{"formula": "amorphous SiO₂ with a methylated surface, used as a model of SiOCH, having 2.8 Si-CH₃ and 1.4 OH per square nanometer", "case": "reaction O-H* + CoCp2 → O-Co(C5H5)* + CpH (CoCp2 = bis(cyclopentadienyl)cobalt) at a full inhibitor layer of acetic acid (bound by AcOH + OH* → C2H3O2* + H2O; 0.7 per nm²), 1.45 nm² cell", "xc": "HSE06-D3(BJ)//r2SCAN+rVV10", "remark": "not checked against measurements; one patch of a glass that a learned potential made; the slab may have a lower form", "reaction energy from the separated reactants to the adsorbed products [eV]": 0.36}
{"formula": "SiBr₂N(CH₃)₂* dissociation to N(CH₃)₂* + SiBr₂* on Si-terminated MoSi₂(112) (tetragonal phase)", "xc": "rev-vdW-DF2", "remark": "not checked against measurements", "ΔE of reaction with adsorbates at infinite separation [eV]": 0.17}
{"formula": "bare W(110) surface", "case": "reaction Mo(CO)6 → Mo(CO)5* + CO* at a full inhibitor layer of 1,2,4-triazole (bound by triazole → C2H3N3*; 2.7 per nm²), less one molecule per cell,, 1.48 nm² cell", "xc": "optB88-vdW//r2SCAN+rVV10", "remark": "not checked against measurements", "reaction energy from the separated reactants to the adsorbed products [eV]": -3.71}
{"formula": "carbon-depositing step CC(O)O* → CO₂* + C* on the (0001) face of ruthenium", "xc": "r2SCAN+rVV10//rev-vdW-DF2", "remark": "not checked against measurements", "ΔE of reaction with adsorbates at infinite separation [eV]": -0.50}
{"formula": "the reaction Mo(NH)(OH)Cl* → Mo(OH)Cl* + NH* on Mo/N-terminated β-Mo2N(001)", "xc": "RPBE//rev-vdW-DF2", "remark": "this method puts whole depositions too far uphill", "ΔE of reaction with adsorbates at infinite separation [eV]": 0.10}
{"formula": "SiHOCH(CH₃)₂* dissociation into SiOCH(CH₃)₂* and H* on the Si-terminated C49-TiSi₂(021) surface (a < c < b)", "xc": "rev-vdW-DF2", "remark": "not checked against measurements; the surface itself rearranges", "ΔE of reaction with adsorbates at infinite separation [eV]": -0.59}
{"formula": "*CCHCHCHCHO + *O → *CCHCHCHCO + *OH on Rh(211)", "xc": "optB88-vdW//rev-vdW-DF2", "remark": "not checked against measurements", "ΔE of reaction with adsorbates at infinite separation [eV]": -0.41}
{"formula": "breakdown of surface-bound SiH₃SiH₂ to adsorbed SiH₃ and SiH₂ fragments on (010)-oriented ScSi (Sc/Si surface termination, unit cell edges c < a < b)", "xc": "r2SCAN+rVV10//rev-vdW-DF2", "remark": "not checked against measurements; the program warned about an electronic state", "ΔE of reaction with adsorbates at infinite separation [eV]": -0.05}